Computed values

## Cu<sub>2</sub>Ir [P-3m1, no. 164]
vdW-DF-C09 results
density of states within about 0.2 eV of the Fermi level: 0.687 states/eV per atom
mean Fermi velocity: 4.342 10⁵ m/s
Drude plasma energy (mean over directions): 6.764 eV
Drude plasma energy (in the basal plane): 7.095 eV
Drude plasma energy (along c): 6.050 eV
resistivity times mean free path, ρλ (mean over directions): 7.872 10⁻¹⁶ Ω m²

## 211 MAX phase AlZr<sub>2</sub>C
rMS-RPBEl results
density of states within about 0.2 eV of the Fermi level: 0.310 states/eV per atom

## ZrHfRu2 [Fm-3m]
HISS results
density of states within about 0.2 eV of the Fermi level: 0.146 states/eV per atom

## Al<sub>3</sub>V<sub>2</sub> [P4/m, no. 83]
LDA results
density of states within about 0.2 eV of the Fermi level: 0.686 states/eV per atom

## AlLa<sub>2</sub>Te [Cmcm, no. 63], cell parameters taken from La<sub>2</sub>InTe
LDA results
density of states within about 0.2 eV of the Fermi level: 0.861 states/eV per atom

## CoB [Cmcm, no. 63]
vdW-DF-cx results
density of states within about 0.2 eV of the Fermi level: 0.364 states/eV per atom
mean Fermi velocity: 3.159 10⁵ m/s

## Pt<sub>2</sub>Ta [Cmcm, no. 63], sheared by +3% between the [001] and [100] axes
SG4 results
density of states within about 0.2 eV of the Fermi level: 0.446 states/eV per atom
energy relative to the unstrained cell: 5.029 meV/atom
shear stress: 3.415 GPa

## MoIrRuNb [Pmmm, no. 47], cell parameters taken from NbRuIrCo
WC+SOC results
density of states within about 0.2 eV of the Fermi level: 0.919 states/eV per atom
mean Fermi velocity: 5.815 10⁵ m/s

## TiAs [P6<sub>3</sub>/mmc, no. 194], under an applied pressure of 5 GPa
HSE results
density of states within about 0.2 eV of the Fermi level: 0.296 states/eV per atom

## V<sub>2</sub>Ta<sub>2</sub>CN [Pm, no. 6]
BLYP results
density of states within about 0.2 eV of the Fermi level: 0.562 states/eV per atom

## V2In [I4/mmm], +3% uniaxial strain along [001], other dimensions held
HISS results
density of states within about 0.2 eV of the Fermi level: 0.392 states/eV per atom
mean Fermi velocity: 6.173 10⁵ m/s
energy relative to the unstrained cell: 8.862 meV/atom
uniaxial stress, positive in tension: 5.790 GPa

## ZrNb4 [R-3m]
OFR2 results
density of states within about 0.2 eV of the Fermi level: 1.497 states/eV per atom

## CuPtTa [P-6m2, no. 187]
HSE results
density of states within about 0.2 eV of the Fermi level: 0.448 states/eV per atom
mean Fermi velocity: 6.844 10⁵ m/s
shear modulus (Hill average): 80.18 GPa
Young's modulus (Hill average): 215.9 GPa
elastic constant C11: 384.1 GPa
elastic constant C12: 215.8 GPa

## ZnSc<sub>2</sub>C [P6<sub>3</sub>/mmc, no. 194]
HSE results
density of states within about 0.2 eV of the Fermi level: 0.582 states/eV per atom

## InTi<sub>3</sub>C [Cmmm, no. 65], cell parameters taken from Ti<sub>3</sub>InN
r2SCAN+D3(BJ) results
density of states within about 0.2 eV of the Fermi level: 0.507 states/eV per atom

## black P [Cmce, no. 64], under uniaxial strain of -0.75% in the [100] direction
LDA (VWN) results
density of states within about 0.2 eV of the Fermi level: 0.040 states/eV per atom

## InCaSe<sub>2</sub> [P4/mmm, no. 123]
r²SCAN results
density of states within about 0.2 eV of the Fermi level: 0.268 states/eV per atom
mean Fermi velocity: 7.495 10⁵ m/s
shear modulus (Hill average): 23.04 GPa
Young's modulus (Hill average): 60.53 GPa
elastic constant C11: 90.27 GPa
elastic constant C12: 39.39 GPa

## NbTaN [P4/nmm, no. 129]
optPBE-vdW results
density of states within about 0.2 eV of the Fermi level: 0.592 states/eV per atom

## Ca-Sc-Ta-Cu compound CaScTaCu2 [I-4m2, no. 119]
rSCAN results
density of states within about 0.2 eV of the Fermi level: 1.268 states/eV per atom

## IrPdSrGe<sub>2</sub> [I-4m2, no. 119]
vdW-DF-cx results
density of states within about 0.2 eV of the Fermi level: 0.572 states/eV per atom

## PdAuAgIn [I-4m2]
LDA (VWN) results
density of states within about 0.2 eV of the Fermi level: 0.384 states/eV per atom
mean Fermi velocity: 9.438 10⁵ m/s

## Zr2BTe [P63/mmc]
LDA results
density of states within about 0.2 eV of the Fermi level: 0.524 states/eV per atom

## Hf6NiAl2 [P-62m]
WC results
density of states within about 0.2 eV of the Fermi level: 1.013 states/eV per atom

## rock-salt ZrN [Fm-3m, no. 225], ε<sub>biax</sub> = +3% in the (111) plane
HSE results
density of states within about 0.2 eV of the Fermi level: 0.276 states/eV per atom
mean Fermi velocity: 11.85 10⁵ m/s

## Ag<sub>2</sub>LaZn [R-3m, no. 166], cell parameters taken from MgLaAg<sub>2</sub>
GGA-PBEsol results
density of states within about 0.2 eV of the Fermi level: 0.768 states/eV per atom
mean Fermi velocity: 4.774 10⁵ m/s

## InTi<sub>3</sub>B<sub>4</sub> [Pmmm, no. 47], cell parameters taken from Sc<sub>3</sub>InB<sub>4</sub>
r2SCAN+SOC results
density of states within about 0.2 eV of the Fermi level: 0.402 states/eV per atom

## AgCoSc<sub>2</sub> [P4/mmm, no. 123]
LDA results
density of states within about 0.2 eV of the Fermi level: 0.786 states/eV per atom
mean Fermi velocity: 3.740 10⁵ m/s
spin polarisation near the Fermi level: -1.98 %
largest spin moment on one atom: 0.324 μB

## Heusler ScCu2In [Fm-3m], -2% biaxial strain in the (001) plane
GGA-PBEsol results
density of states within about 0.2 eV of the Fermi level: 0.364 states/eV per atom
mean Fermi velocity: 5.858 10⁵ m/s
energy relative to the unstrained cell: 5.264 meV/atom
mean in-plane stress, positive in tension: -2.468 GPa

## PtPdMg<sub>2</sub>Sr<sub>2</sub>Si<sub>4</sub> [C222, no. 21]
GGA-PBEsol results
density of states within about 0.2 eV of the Fermi level: 0.323 states/eV per atom

## Au<sub>3</sub>Ca<sub>2</sub>Si [Pmm2, no. 25], cell parameters taken from Sr<sub>2</sub>Au<sub>3</sub>Si
GGA-PBEsol results
density of states within about 0.2 eV of the Fermi level: 0.444 states/eV per atom
Drude plasma energy (mean over directions): 4.792 eV
resistivity times mean free path, ρλ (mean over directions): 15.49 10⁻¹⁶ Ω m²

## Co<sub>3</sub>Ru<sub>3</sub>MoTi [P4mm, no. 99]
mBEEF results
density of states within about 0.2 eV of the Fermi level: 1.019 states/eV per atom

## Mg2Au3Zn3 [Amm2], on the lattice of Mg2Ir3Zn3
r2SCAN+SOC results
density of states within about 0.2 eV of the Fermi level: 0.210 states/eV per atom